At the DD-RSH-CAM level, tetragonal KAlO2 (potassium aluminate) in I-42d shows a calculated Eg^dir − Eg (DD-RSH-CAM) of 0.00 eV. At the DD-RSH-CAM with spin-orbit coupling level, trigonal HfSe2 (hafnium diselenide) in P-3m1 shows a calculated Eg^dir − Eg (DD-RSH-CAM) of 1.18 eV.